First-principles data

Compound; Symmetry; System; Method; Remark; Result
individual Ir atom on free-standing graphene with a pore-6 defect (six atoms of one ring removed), its 6 edge atoms each decorated with a single H; -; where it lands, in a periodic sheet of 72 atoms; r2SCAN+rVV10; -; work function of the face carrying the atom 4.32 eV
corundum (Al2O3); -; Ir_i, net spin 0 μB at charge +3 and 1 μB at charge +2, in a metastable form at charge +3; HSE06 hybrid DFT; "the same atoms are lower as another defect; such values missed their lab check"; "relaxation energy in charge state +3, from the equilibrium geometry of charge state +2 1.94 eV; S (q = +3, from the q = +2 geometry) 26; effective vibrational energy ħΩ of the charge +3 state along the +3/+2 configuration coordinate 68 meV; relaxation energy in charge state +2, from the equilibrium geometry of charge state +3 1.94 eV; S (q = +2, from the q = +3 geometry) 29; effective vibrational energy ħΩ of the charge +2 state along the +3/+2 configuration coordinate 61 meV"
monoclinic HfO2; P21/c; interstitial Co, charge 0, spin 1/2, about C1 symmetry; r2SCAN on HSE06 geometries; -; "spin population summed over all Co atoms 1.27 electrons; spin population summed over all Hf atoms -0.23 electrons; spin population summed over all O atoms -0.04 electrons"
Sigma 3 (22-1)/(001)[1-10] asymmetrical tilt GB in ZrN with the NaCl structure; -; -; RPBE; "not checked against measurements; a lower structure may exist"; grain-boundary energy, γ_GB 1.592 J m-2
amorphous SiO2 with 4.1 OH per nm²; -; "C atom (in C2H4; bonded to 2 H and C, and to O of the surface) of reacted C2H4 (inserted into a surface Si-O bond), coverage 0.69 per nm²"; r2SCAN ΔSCF on r2SCAN+rVV10 geometries; "its lab check passed, but had no case like this; one small patch, and a learned potential made the glass; the surface is metastable, as it has a lower form; other products may be lower"; BE(C 1s) relative to E_vac of the surface prior to adsorption (single-line experimental calibration) 292.48 eV
gaseous MoBr(CO)4; -; name: bromotetracarbonylmolybdenum; binary-encounter-Bethe (BEB) theory on Hartree-Fock orbitals with an ωB97M-V threshold; "not checked against measurements; Hartree-Fock's electronic state may differ from DFT's"; "maximum total electron ionization cross section σ_max 18.3 Å²; electron energy at which the ionization cross section peaks 84 eV"
reaction [Ta(SO4)(OH)3(H2O)2] + HSO4⁻ + H⁺ ⇌ [Ta(SO4)2(OH)(H2O)3] + H2O in aqueous solution; -; ligand, in any protonation state: sulfate; ωB97M-V/SMD//B3LYP-D4 with 12 explicit outer waters; not checked against measurements, and ωB97M-V/SMD's mean absolute error on binding constants is 1.8 log units; "logarithm of the equilibrium constant (log_10 K) at 25 °C -3.1; standard free energy of reaction (ΔG°_r, 25 °C) 17.5 kJ mol⁻¹"
NbP; I4_1md, tetragonal; freestanding nanowire (growth direction [110], diameter 0.66 nm), 10 atoms per repeat, as Nb5P5, 300 K, current along the wire; RPBE on rescaled r2SCAN geometries; "not checked against measurements; partly reconstructed from the ideal cut"; "ballistic Landauer conductance 3.42 G₀; Sharvin conductance per unit cross section G_Sh/A 0.772 ×10¹⁵ S/m²; per-area ballistic conductance ratio (G/A)/(G/A)_bulk 11.3; conductivity ratio σ/σ_bulk assuming equal, constant relaxation times 12.2"
C15 Pt2Na; Fd-3m, cubic; r2SCAN structure; PBEsol + Boltzmann transport with a constant mean free path; the same calculation in r2SCAN missed its lab check; ordinary R_H at 295 K (low-field limit, negative if electron-like) 1.76 ×10⁻¹⁰ m³/C
Σ27 (552)[1-10] symmetric tilt grain boundary in bcc Fe; -; -; GGA-PBEsol; the same calculation in r2SCAN missed its lab check; grain-boundary energy, γ_GB 1.989 J m-2
Ru monomer at an A step, the kind with square microfacets, on Ru(0001); -; -; transition-state theory on PBEsol; the same calculation in r2SCAN+rVV10 missed its lab check on barriers; "on-terrace surface-diffusion hopping rate per path at 25 °C 11 s⁻¹; on-terrace surface-diffusion hopping rate per path at 100 °C 2200 s⁻¹; on-terrace surface-diffusion hopping rate per path at 250 °C 960000 s⁻¹; on-terrace surface-diffusion hopping rate per path at 400 °C 2.8e+07 s⁻¹"
underdense amorphous InGaZnO4 of density 4.75 g/cm³; -; "O atom (bonded to 3 Ga; to 3 Ga and 1 Zn without the defect; 3.75 Å from the defect) at interstitial H (charge -1; as H on metal; nearest metals In at 1.9 Å, In at 1.9 Å, Ga at 3.2 Å, Ga at 3.2 Å and Zn at 3.3 Å)"; LAK on r2SCAN geometries; "such values missed their lab check; a learned potential made the glass; usually not the lowest form at this charge; includes a lasting rearrangement of the glass"; C_Q (e²qQ/h) of ¹⁷O 4.98 MHz
a-In-Zn-O (cation ratio In:Zn = 1:1); -; "O atom (bonded to 3 In and 1 Zn; 3.65 Å from the defect) at interstitial H (charge -1; as a hydroxyl; nearest metals Zn at 2.2 Å, Zn at 2.4 Å, In at 2.6 Å, In at 2.6 Å and In at 2.7 Å)"; r2SCAN meta-GGA; "such values missed their lab check; a learned potential made the glass; metals trap two of the electrons, and in HSE06 such forms are almost never as stable as charge +1; includes a lasting rearrangement of the glass; the sign means little, as η is near 1"; "C_Q (e²qQ/h) of ¹⁷O -2.33 MHz; quadrupole asymmetry parameter η 0.94"
wz-Ga0.75Sc0.25N with a cation-site Al concentration of 50%; -; stress-free, one quasi-random Al24Sc12Ga12N48 cell; DFT-LDA; the same calculation in r2SCAN+rVV10 missed its lab check; "ε_∞ perpendicular to c 5.43; extraordinary component of the high-frequency dielectric tensor, E ∥ c 5.66"
one Mn atom on free-standing pristine graphene, at 6% biaxial tension; -; -; rev-vdW-DF2 on r2SCAN+rVV10 geometries; "not checked against measurements; assumes that the spin changes freely"; activation energy for penetration of the sheet from the site where it lands 2.49 eV
W_2/θ-TaN(0001) with 1 ML NH occupying the next N sites; -; unreacted with the surface; GGA-PBEsol; "the same calculation in r2SCAN+rVV10 missed its lab check; rests on an intact structure that is metastable against reacting with the surface; an idealized termination"; energy of the heaped or upright form less the flat-lying form 0.88 eV